First-principles data

silver vanadium oxide Ag₆V₂O₇ in R-3 by r²SCAN → net magnetic moment μ 0.00 μB per atom
europium gadolinium gallium sulfide Eu₂GdGaS₅ in P-1 by PBE → net magnetic moment μ 0.78 μB per atom
CuHgSCl in Pbam by r2SCAN+rVV10 → net magnetic moment μ 0.00 μB per atom
beryllium hydride BeH₂ in C222 by HSE06 → net magnetic moment μ 0.00 μB per atom